{"compound": "MgSnPAs", "space_group": "R3m", "method": "PBEsol", "compression modulus [GPa]": 50}
{"compound": "Hf₂N₂Te", "space_group": "P6₃/mmc", "method": "PBEsol", "compression modulus [GPa]": 154}
{"compound": "La₄O₄TeS", "space_group": "Cmmm", "method": "PBEsol", "compression modulus [GPa]": 75}
{"compound": "TaNb2Si2", "space_group": "P4/mbm", "method": "HSE06", "compression modulus [GPa]": 217}